Simulation summary

compound & system & functional & remark & result \\
\hline
fluorinated anatase TiO2(101) slab with F densities of 5.2 nm⁻² (terminal) and 5.2 nm⁻² (bridging) & I atom (in H2ISi; bonded to Si) of reacted SiH2I2 (split into FH2ISi (with F from the slab, with no bond to the surface) and I (on Ti)), 0.86 nm⁻² coverage & r²SCAN ΔSCF on r²SCAN+rVV10 geometries & its lab check passed, but had no case like this; other products may be lower & I 3d5/2 binding energy (referenced to the vacuum level of the adsorbate-free surface, calibrated to one measured line) 626.13 eV \\
amorphous HfO2 surface at a coverage of 6.7 OH per nm² & I atom (in I3Si; bonded to Si; one of 3 alike) of reacted SiI4 (split into I3Si (on O) and I (on Hf)), 0.84 nm⁻² coverage & PBEsol ΔSCF on r²SCAN+rVV10 geometries & its lab check passed, but had no case like this; one small patch, and a learned potential made the glass; other products may be lower & I 3d5/2 binding energy (referenced to the vacuum level of the adsorbate-free surface, calibrated to one measured line) 624.72 eV \\
Cl-covered Si(100)-p(2×1) with all dimers doubly occupied (one Cl per dimer Si) & I atom (in I3Ti; bonded to Ti; one of 3 alike) of reacted TiI4 (split into ClI3Ti (with Cl from the slab, with no bond to the surface) and I (on Si)), 0.85 nm⁻² coverage & PBEsol ΔSCF on r²SCAN+rVV10 geometries & its lab check passed, but had no case like this; other products may be lower; less sure, as electrons probably drifted into a level that the hole pulls down & I 3d5/2 binding energy (referenced to the vacuum level of the adsorbate-free surface, calibrated to one measured line) 625.42 eV \\
amorphous SiO2 with 2.1 OSiMe3 and 2.1 OH per nm² & I atom (bonded to Hf; one of 4 alike) of intact adsorbed HfI4, coverage 0.69 per nm² & HSE06 ΔSCF on r²SCAN+rVV10 geometries & its lab check passed, but had no case like this; one small patch, and a learned potential made the glass; the surface is metastable, as it has a lower form & I 3d5/2 binding energy (referenced to the vacuum level of the adsorbate-free surface, calibrated to one measured line) 623.83 eV \\
bare CoSi2(111), ending in a Si-Co-Si trilayer & I atom (in HfI3; bonded to Hf) of reacted HfI4 (split into HfI3 (on Co and Si) and I (on Co and Si)), coverage 0.91 per nm² & r²SCAN ΔSCF on r²SCAN+rVV10 geometries & its lab check passed, but had no case like this; other products may be lower & BE(I 3d5/2) relative to the Fermi edge with single-line experimental calibration 618.88 eV \\
Si0.5Ge0.5(100) with every Si–Ge dimer saturated by OH (on Si) and H (on Ge), adjacent dimers in a row oppositely oriented & I atom (in H2ISi; bonded to Si; accepting an H bond from O) of reacted SiH2I2 (split into H2ISi (on Ge) and I (on Si)), 0.82 nm⁻² coverage & r²SCAN ΔSCF on r²SCAN+rVV10 geometries & its lab check passed, but had no case like this; one random arrangement of the alloy; other products may be lower & I 3d5/2 binding energy (referenced to the vacuum level of the adsorbate-free surface, calibrated to one measured line) 624.73 eV \\
bare hexagonal La2O3(0001) surface & I atom (in H2ISi; bonded to Si, and to La of the surface) of reacted SiH2I2 (split into H2ISi (on La and O) and I (on La)), 0.83 nm⁻² coverage & HSE06 ΔSCF on r²SCAN+rVV10 geometries & its lab check passed, but had no case like this; other products may be lower; a little less sure, as it converged slowly & I 3d5/2 binding energy (referenced to the vacuum level of the adsorbate-free surface, calibrated to one measured line) 625.18 eV \\